Computed values

clean Si(001)-2×1, with its top layer of P, neutral Sb atom on Si's site, 2.36 nm² cell
functional: r2SCAN+rVV10
remark: a carrier lies partly on the slab's underside; includes a rearrangement of the surface
Hirshfeld charge of the Sb atom (in the third atomic layer (under a dimer row)): 0.11 e

ordered Ga₀.₁₂₅Al₀.₈₇₅N (Cm), Mn in an interstitial position (Mnᵢ), an ordered alloy
functional: DD-RSH-CAM
remark: a lower state may be missing; this method missed its lab check
lowest value of q among the stable charge states: -2 e

monoclinic HfO₂ (P2₁/c), Y–Sn complex (YHf–SnHf), in its lowest form at each charge
functional: HSE
remark: not checked against measurements
(+/0) thermodynamic transition level above the valence band edge: 0.28 eV
pressure coefficient of the energy separation from the VBM up to the (+1/0) level: -6 meV/GPa
pressure derivative of the (+1/0) level depth below the conduction-band minimum: 7 meV/GPa

CH3CH2I adsorbed on Rh(111) precovered with 2.5 Me-amd per nm², 1.57 nm² cell, Me-amd: N,N'-dimethylacetamidinate
functional: RPBE//rev-vdW-DF2
remark: the same calculation in rev-vdW-DF2 missed its lab check on clean surfaces
adsorbate binding energy (negative = attractive): 0.47 eV

amorphous In-Zn oxide (In:Zn = 5:1), In atom (neighbours O at 2.06, 2.10, 2.11, 2.15 and 2.22 Å; nearest metal In at 3.14 Å; 2.58 Å from the defect) at interstitial H (charge +1; as a hydroxyl; nearest metals In at 2.6 Å, In at 2.6 Å, In at 2.6 Å, In at 2.8 Å and In at 3.4 Å)
functional: LAK on r2SCAN geometries
remark: such values missed their lab check, which had only other elements; a learned potential made the glass
¹¹⁵In NMR quadrupolar coupling parameter C_Q: 284 MHz
ηQ: 0.27

gas-phase dissociative ionization e⁻ + Pd(NH2)(hfac) → Pd(hfac) + NH2⁺ + 2 e⁻, hfac: hexafluoroacetylacetonato
functional: PBE0-D3(BJ)//ωB97X-D3(BJ)
remark: not checked against measurements
0 K thermochemical threshold energy: 13.12 eV

ZrO₂:Sc,H (P21/c monoclinic) with 3.12% cation-site Sc and 1.56% anion-site H, stress-free, one quasi-random Zr31ScO63H cell
functional: LDA
remark: not checked against measurements
mean optical dielectric constant: 5.29

uncovered GaAs(110) surface, reaction NH3 → NH2* + H* (dissociative adsorption), 1.35 nm² cell
functional: transition-state theory on ωB97M-V//r2SCAN+rVV10
remark: r2SCAN+rVV10 missed its lab check on barriers
log10 of the reaction rate per free site in s⁻¹ from the gas at 1 Torr and 400 °C: -3.5
log10 of the rate constant in s⁻¹ from the adsorbed state at 100 °C: -14.4
log10 of the rate constant in s⁻¹ from the adsorbed state at 200 °C: -8.6
log10 of the rate constant in s⁻¹ from the adsorbed state at 300 °C: -4.7
log10 of the rate constant in s⁻¹ from the adsorbed state at 400 °C: -2.0

cubic diamond (C), substitutional Sr dopant (SrC), charge +1, 3 unpaired electrons, no free-carrier scattering, 1e20 defects/cm³
functional: HSE06 (partly with r2SCAN force constants) + T-matrix and Boltzmann transport
remark: the same calculation in r2SCAN missed its lab check on dopants that give free carriers; leaves out scattering by the defect's spin or reorientation; from a small supercell, whose images affect the defect strongly
relative reduction in κph (300 K): 83 %
1/κ_defective − 1/κ_pristine at 300 K: 1.9 m K/kW

ZrN (100) surface, bare before adsorption, with 19.1 × 10¹⁴ F atoms/cm² adsorbed, reaction 1/2 F2(g) → F(surface), 0.84 nm² cell
functional: RPBE//r2SCAN+rVV10
remark: not checked against measurements; a rebuilt layer, which a real surface needn't reach; the slab may be too thin
mean ΔE_rxn from zero up to this coverage: -3.91 eV
average reaction energy from 14.3 per nm² to this coverage: -3.26 eV

hydroxyl-terminated alpha-Al₂O₃(0001) with 5.1 terminal and 5.1 bridging OH groups per square nanometer, C atom (bonded to 2 O and C) of intact adsorbed acetic acid, coverage 0.73 per nm²
functional: r2SCAN+rVV10
remark: a bond of the surface opens
minimum C–O bond length: 1.26 Å
largest bond length d(C–O): 1.29 Å
d_C-C: 1.48 Å
z − z(top heavy atom of the adsorbate-free surface): 0.7 Å

bare (111) slab of bixbyite-phase Y₂O₃, S atom (in C2H5S; bonded to C, and to 3 Y of the surface) of reacted EtSH (split into C2H5S (on Y) and H (on O)), coverage 0.52 per nm²
functional: r2SCAN ΔSCF on r2SCAN+rVV10 geometries
remark: its lab check passed, but had no case like this; other products may be lower
S 2p3/2 binding energy (referenced to the vacuum level of the adsorbate-free surface, calibrated to one measured line): 166.30 eV

hexagonal GaN, K incorporated on the Ga sublattice (KGa), charge +1, spin 3/2, about Cs symmetry, nucleus: Ga with 4 N at 1.93 to 1.95 Å, 1.95 Å from the atom with the most spin, mean of 2 alike
functional: PBEsol on HSE06 geometries
remark: a state with opposed spins is lower; the ground state is unsure
CQ(⁶⁹Ga): 13.3 MHz
∫(ρ↑ − ρ↓) dV over the atom's Voronoi cell: -0.003 electrons

zincblende ZnSe, Ge incorporated on the Zn sublattice (GeZn), charge +2, no free-carrier scattering, 1e20 defects/cm³
functional: r2SCAN + T-matrix and Boltzmann transport
remark: this method missed its lab check on dopants that give free carriers; the defect's scattering is probably a little low; the change in the bonds probably reaches beyond the atoms calculated
average defect scattering rate of 0.5 THz phonons from the force-constant difference alone: 0.019 ns⁻¹
average defect scattering rate of 1 THz phonons from the force-constant difference alone: 0.34 ns⁻¹
average defect scattering rate of 1.5 THz phonons from the force-constant difference alone: 5.8 ns⁻¹
average defect scattering rate of 2 THz phonons from the force-constant difference alone: 58 ns⁻¹
average defect scattering rate of 3 THz phonons from the force-constant difference alone: 40 ns⁻¹

β-Si3N4(0001) with 6.0 F and 6.0 NH per nm², etch step (*N)SiF3 + HF(g) + H2O(g) → *NH + H2O(g) + SiF4(g) (HF breaking the last Si-N back bond, with H2O as the proton's relay; once the site has reacted with 2 HF), 1.50 nm² cell
functional: transition-state theory on HSE06-D3(BJ)//r2SCAN+rVV10 with a CCSD(T) cluster correction
remark: r2SCAN+rVV10 missed its lab check on barriers
log10 of the rate constant in s⁻¹ for reaction from the adsorbed state at 25 °C: -13.3
log10 of the rate constant in s⁻¹ for reaction from the adsorbed state at 250 °C: -3.2
log10 of the rate constant in s⁻¹ for reaction from the adsorbed state at 600 °C: 2.1

initially bare 4H-SiC(11-20), after adsorbing 7.5 S per nm², reaction S(g) → S(surface), 1.07 nm² cell
functional: rev-vdW-DF2//r2SCAN+rVV10
remark: r2SCAN+rVV10 missed its lab check on metals
mean ΔE_rxn from zero up to this coverage: -4.71 eV